At the ωB97M-V//r2SCAN+rVV10 level, the reaction [C4H9S]* + InMe3 → Me* + [C4H9S]InMe2 (InMe3 = trimethylindium) at a full inhibitor layer of butanethiol (bound by BuSH + OH* → C4H9S* + H2O; 3.3 per nm²), less one molecule per cell, on amorphous HfO2 with 6.7 OH per 100 Å² of surface (lateral cell area: 1.19 nm²) (remark: not checked against measurements; one patch of a glass that a learned potential made) shows a reaction energy from the separated reactants to the separated products of 1.84 eV.
At the rev-vdW-DF2//r2SCAN+rVV10 level, the reaction Ru(PhEt)(Et-chd·H)* + H2 → RuH(PhEt)* + Et-chd·H2 on β-Si3N4(0001) with 6.0 OH and 6.0 NH per nm², carrying the product of O-H* + Ru(PhEt)(Et-chd) → O-Ru(PhEt)(Et-chd·H)* (lateral cell area: 1.50 nm²) (remark: not checked against measurements; a lower path may exist; the slab has a lower form) shows a reaction barrier from the adsorbed state of 0.84 eV and a ΔE‡ relative to the separated reactants of 0.75 eV.